Calculated properties

Compound; Symmetry; System; Functional; Remark; E_f [eV]
Bi1 Sc5 Si2; Fmmm; neutral V_Bi center, 32-atom supercell, referenced to the pure elements; PET-MAD-S 1.6 (machine-learned potential); -; 3.5
Co1 Ru1 Sc4; I422; neutral Sc_Co center, 24-atom supercell, referenced to the pure elements; SevenNet-0 (machine-learned potential); -; 1.0
Al6 Ru1 Si2; P31m; neutral Al_Si center, 27-atom supercell, referenced to the pure elements; r2SCAN+SOC; -; 0.4
Fe8 Mn1 Pd1 Pt2; Pm; neutral Nᵢ center, 24-atom supercell, referenced to the pure elements; MACE-MPA-0 (machine-learned potential); not the ground state; -0.8
Ge15 Si1; P1; neutral V_Ge center (site 11 of 15), Ge-rich environment, 32 atoms per supercell; DFT-PBEsol; doubtful; 2.1
Cu2 Hf1 Pd5; C2/m; neutral V_Cu center, 32-atom supercell, referenced to the pure elements; DFT-PBEsol; -; 1.2
Co6 Si4 Zr1; P6̄m2; neutral V_Si center (9-fold site), 33-atom supercell, referenced to the pure elements; DFT-PBEsol; -; 4.4
I2 Zr1; -; neutral V_Zr center in a sheet, I-rich environment, 36 atoms per supercell; PET-OMat-S (machine-learned potential); -; -2.2
C3 Hf4 S1; R3̄m; neutral Hᵢ center, 32-atom supercell, referenced to the pure elements; rev-vdW-DF2; doubtful: it includes the strain energy of another functional's geometry; 1.2
Ge3 Si1 Ti1 W1; C2; neutral Si_Ge center (next to 7 Ge, 2 Si, 2 Ti and 3 W), 36-atom supercell, referenced to the pure elements; hybrid DFT (HSE06); doubtful: it includes the strain energy of another functional's geometry; -0.4
Au3 Cu5; Cmmm; neutral Cu_Au center (next to 4 Au and 8 Cu), Cu-rich environment, 32 atoms per supercell; DFT (r2SCAN); -; 0.0
K2SnTeO6; R3; neutral Te interstitial, 30-atom cell, from the pure elements; DFT (r2SCAN); -; 4.2